Computed values

[RPBE] Sb_Si at the coincidence-site interface between C54 TiSi2(001) and WC-structure TaN(0001) terminated by Ta, one solute atom per 1.38 nm², matched at 7:19 surface cells, rotated by 4.2°, TaN strained by -1.2% and -1.8%, with a the shortest axis and c the longest (remark: not checked against measurements; an idealized interface, with no sites tried inside the TaN): lowest segregation energy, referenced to a substitutional site in bulk TiSi2 (negative values favour segregation) = -0.39 eV
[DFT-r2SCAN] substitutional Ru_Si at the coincidence-site interface of C54-structure TiSi2(001) with bcc-Ta(110), substituting on the most open Si site, one solute atom per 1.18 nm², matched at 6:15 surface cells, rotated by 10.7°, Ta strained by 1.6% and 0.2%, with a the shortest axis and c the longest (remark: not checked against measurements; an idealized interface, with no sites tried inside the Ta): impurity segregation energy with respect to a substitutional lattice site in bulk TiSi2 (negative if bound) = -1.01 eV
[DFT-r2SCAN] P_Ti at the coincidence-site interface between C54 TiSi2(001) and Ru(0001), substituting on the most open Ti site, one solute atom per 0.79 nm², matched at 1:3 surface cells, rotated by 29.9°, Ru strained by 2% and 1.4%, with a the shortest axis and c the longest (remark: not checked against measurements; an idealized interface, with no sites tried inside the Ru): impurity segregation energy with respect to a substitutional lattice site in bulk TiSi2 (negative if bound) = -0.51 eV
[r2SCAN+rVV10] W_Si at the coincidence-site interface between C54 TiSi2(001) and bilayer graphene, substituting for Si 2.0 Å from the interface plane, one solute atom per 0.59 nm², matched at 1:4 surface cells, rotated by 0.1°, graphene strained by -2.8% and -3.4%, with a the shortest axis and c the longest (remark: not checked against measurements; an idealized interface, with no sites tried inside the graphene): impurity segregation energy with respect to a substitutional lattice site in bulk TiSi2 (negative if bound) = -1.75 eV
[DFT-r2SCAN] Ta substituting for Ti at the (131) twin boundary in C54 TiSi2, one solute atom per 0.73 nm², with a the shortest axis and c the longest (remark: not checked against measurements): lowest segregation energy, referenced to a substitutional site in bulk TiSi2 (negative values favour segregation) = 0.07 eV
[DFT-r2SCAN] substitutional S on a Si site at the C54 TiSi2(001)/N-terminated wurtzite AlN(000-1) coincidence interface, substituting on the most compressed Si site, one solute atom per 0.79 nm², matched at 4:9 surface cells, rotated by 0.1°, AlN strained by 2.5% and 1.9%, with a the shortest axis and c the longest (remark: not checked against measurements; an idealized interface, with no sites tried inside the AlN): impurity segregation energy with respect to a substitutional lattice site in bulk TiSi2 (negative if bound) = -0.28 eV
[DFT-r2SCAN] atom of aluminum in place of silicon at the coherent boundary between the (001) face of C54 TiSi2 and the O-terminated (0001) face of α-quartz SiO2, substituting on the most open Si site, one solute atom per 0.59 nm², matched at 1:1 surface cells, rotated by 0.1°, SiO2 strained by -2.9% and -3.4%, with a the shortest axis and c the longest (remark: not checked against measurements; an idealized interface, with no sites tried inside the SiO2): impurity segregation energy with respect to a substitutional lattice site in bulk TiSi2 (negative if bound) = -0.30 eV
[DFT-r2SCAN] Mg_Ti at the coincidence-site interface between C54 TiSi2(001) and 3C-SiC(111) terminated by Si, substitutional on Ti, 1.2 Å off the interface plane, area per solute 0.59 nm², surface cells matched 3:7, θ = 10.7°, ε(SiC) = 1.6% and 1%, a < b < c convention (remark: not checked against measurements; an idealized interface, with no sites tried inside the SiC): impurity segregation energy with respect to a substitutional lattice site in bulk TiSi2 (negative if bound) = -1.28 eV